CuIn3P2Te2 (P-4m2, tetragonal), conduction electrons / r²SCAN + SOC (remark: The undoped crystal's own electrons and holes change the coefficient by 10 μV/K or more up to 10¹⁸ per cm³ at 600 K and up to 10¹⁹ at 900 K, and the second set's often at heavier doping and lower temperature too. Those values hang on the gap, and on giving electrons and holes the same relaxation time. r2SCAN usually makes a gap too narrow. HSE06 gives these bands a gap of 0.66 eV) / thermopower at 900 K for a doping level of 1e+18 cm⁻³ -144 uV/K / thermopower at 900 K for a doping level of 1e+19 cm⁻³ -164 uV/K / thermopower at 900 K for a doping level of 1e+20 cm⁻³ -135 uV/K
zinc carbonate (ZnCO3) (Pnma, orthorhombic), temperature: 600 K / r2SCAN / third- to second-order force ratio F3/F2 in percent at classical thermal displacements 18 / four-phonon percentage of the total scattering rate of heat-carrying phonons 16 / tunnelling contribution as a percentage of thermal conductivity 32
BaPdTe (I41md) / r²SCAN+rVV10 and r²SCAN / αe 0.426 / conduction-band polaron binding energy 6.0 meV / electron polaron effective mass 0.17 m₀ / average LO phonon energy 14 meV
C10H10CuN6O6 (P-1, triclinic) / r²SCAN+rVV10 (remark: without LO-TO splitting) / highest Γ-point phonon frequency 3246 cm^-1
ScMoO4F (C2/m) / r2SCAN / mean on-site interatomic force constant (IFC) for Sc 254 N/m / mean on-site interatomic force constant (IFC) for Mo 995 N/m / mean on-site interatomic force constant (IFC) for O 266 N/m / mean on-site interatomic force constant (IFC) for F 116 N/m
TiCoP (Pnma, orthorhombic) / r²SCAN + SOC (remark: The undoped crystal's own electrons and holes change the coefficient by 10 μV/K or more up to 10²¹ per cm³ at 300 K, up to 10²¹ at 600 K and up to 10²¹ at 900 K, and the second set's often at heavier doping and lower temperature too. Those values, of which some even have their sign reversed, hang on the overlap, and on giving electrons and holes the same relaxation time. r2SCAN can close a real gap. HSE06 gives these bands no gap) / undoped thermopower S at 300 K with relaxation time inversely proportional to the DOS -55 uV/K / undoped thermopower S at 600 K with relaxation time inversely proportional to the DOS -50 uV/K / undoped thermopower S at 900 K with relaxation time inversely proportional to the DOS -38 uV/K
AgTiTeO6 (C2/c, monoclinic), temperature: 600 K / r2SCAN / frequency below which phonons contribute 50% of κL 60 cm^-1 / frequency below which phonons contribute 90% of κL 175 cm^-1
calcium indate (CaIn2O4) (Fd-3m, cubic) / r2SCAN / ω_max 600 cm^-1 / mean phonon frequency 315 cm^-1 / Debye temperature from the mean lattice vibrational frequency 605 K / maximum phonon gap 0 cm^-1 / vibrational zero-point energy 58.6 meV/atom / gravimetric heat capacity at constant volume (298 K) 0.423 J/g·K
orthorhombic Pt3Si / r²SCAN + SOC (remark: The undoped crystal's own electrons and holes change the coefficient by 10 μV/K or more up to 10²¹ per cm³ at 300 K, up to 10²¹ at 600 K and up to 10²¹ at 900 K, and the second set's often at heavier doping and lower temperature too. Those values hang on the overlap, and on giving electrons and holes the same relaxation time) / undoped c-axis Seebeck coefficient at 300 K 2 uV/K / undoped c-axis Seebeck coefficient at 600 K 3 uV/K / undoped c-axis Seebeck coefficient at 900 K 4 uV/K
SmMnSbO (P4/nmm, tetragonal), temperature: 300 K / r2SCAN / frequency below which phonons contribute 50% of κL 53 cm^-1 / frequency below which phonons contribute 90% of κL 204 cm^-1
3R-tungsten disulphide / HSE06 + SOC / undoped thermopower S at 900 K with relaxation time inversely proportional to the DOS 504 uV/K
1:2 ordered perovskite barium cobalt tantalate, temperature: 600 K / r²SCAN+U / lattice contribution to the thermal conductivity parallel to a 3.2 W/(m·K) / lattice contribution to the b-axis thermal conductivity 3.2 W/(m·K) / lattice thermal conductivity along the c axis 2.6 W/(m·K)
chalcopyrite beryllium silicon nitride, conduction electrons / HSE06 + SOC / peak relaxation-time-normalized power factor at 300 K with S at least 100 μV K⁻¹ in absolute value 6.5 ×10¹⁰ W/(m K² s)
AlTa3(PO4)6 (R3, rhombohedral) / r2SCAN / powder d_eff 0.91 pm/V / d_max for E(2ω) ∥ E(ω) 1.25 pm/V / Miller coefficient 0.115 pm/V
Ca2Bi (I4/mmm), at 600 K / r²SCAN+rVV10 / κph 1.5 W/(m·K) / lattice thermal conductivity κl in the absence of isotopic disorder 1.5 W/(m·K) / κ_lat (grain size 100 nm) 1.1 W/(m·K) / lattice thermal diffusivity αL 1.2 mm²/s / CV 1.26 MJ/(m³ K) / anharmonic phonon line width in % of frequency (heat-capacity-weighted average) 5.2
Nb5Mo (Cmmm, orthorhombic), 3d core orbital of molybdenum, reference: molybdenum, in space group 229 / r2SCAN / binding energy relative to the Fermi level 226.94 eV / core-level binding energy shift -0.96 eV / ΔBE (initial-state contribution) -0.89 eV / core-level shift due to final-state effects -0.07 eV
Sr2BiRhO6 (C2/m) / r2SCAN (remark: has imaginary modes; may be too low, without LO-TO splitting) / ω_max 591 cm^-1
orthorhombic lanthanum tantalate / r2SCAN / spontaneous polarization 36.0 μC/cm² / upper-bound estimate of the polarization reversal barrier Eb 31.1 meV/atom / potential-well depth of the polar phase (upper limit) 31.1 meV/atom / upper limit of the intrinsic coercive field 15.3 MV/cm / excess energy of the non-polar reference phase over the polar crystal 31.1 meV/atom
FrCaBO3 (P2_13, cubic) / r2SCAN / ω_max 1290 cm^-1 / frequency of the uppermost LO branch as q → 0 1290 cm^-1 / mean phonon frequency 413 cm^-1 / Debye temperature from the mean lattice vibrational frequency 793 K / maximum phonon gap 335 cm^-1 / vibrational zero-point energy 76.8 meV/atom
ordered Cd0.125Zn0.875Se (F-43m, cubic) / r2SCAN / powder d_eff 20.6 pm/V / d_max for E(2ω) ∥ E(ω) 28.2 pm/V / refr. index 2.539 / Miller coefficient 0.128 pm/V
AgHg2InTe4 (I-42m) / r²SCAN+rVV10 / pressure dependence ∂νi/∂P of the highest-frequency vibration 6.0 cm-1/GPa / mode Grüneisen parameter of the highest-frequency phonon 1.60 / lowest mode Grüneisen constant from 50 cm-1 upwards 1.5 / K 44 GPa
La3Au3Bi4 (I-43d, cubic) / r²SCAN and r²SCAN+rVV10 / static dielectric constant 34
TiNiGe (Pnma, orthorhombic), conduction electrons / HSE06 + SOC / peak thermoelectric power factor per relaxation time at 300 K 2.9 ×10¹⁰ W/(m K² s) / peak thermoelectric power factor per relaxation time at 600 K 11 ×10¹⁰ W/(m K² s) / peak thermoelectric power factor per relaxation time at 900 K 17 ×10¹⁰ W/(m K² s)
Mg30NiFeO32 (P4/mmm, tetragonal) / r²SCAN+U / mean on-site interatomic force constant (IFC) for Mg 192 N/m / mean on-site interatomic force constant (IFC) for Ni 207 N/m / mean on-site interatomic force constant (IFC) for Fe 199 N/m / mean on-site interatomic force constant (IFC) for O 199 N/m